First-principles data

Within DFT-r2SCAN, ordered Ni2Sn0.5Si0.5O4 in No. 216 (at 8 GPa) is found to have a lowest optical-branch frequency at the BZ center (negative for an imaginary mode) of 150.1 cm⁻¹.

Within DFT-r2SCAN, Ga6PAs3Sb2 in P-4m2 is found to have a lowest optical-branch frequency at the BZ center (negative for an imaginary mode) of 48.50 cm⁻¹, an average κL at room temperature of 22.22 W/mK, a lattice thermal conductivity perpendicular to the c axis at room temperature of 25.06 W/mK, a lattice thermal conductivity κL along c at room temperature of 16.53 W/mK and a direction-averaged lattice contribution to the thermal conductivity at room temperature with every element isotopically pure of 22.65 W/mK.

L12 Ni3Sn in Pm-3m was studied in vdW-DF-cx, where its lowest optical-branch frequency at the BZ center (negative for an imaginary mode) equals 144.9 cm⁻¹.

Cs2SrOsO6 in No. 225 was studied in DFT-r2SCAN, where its lowest optical-branch frequency at the BZ center (negative for an imaginary mode) equals 86.70 cm⁻¹.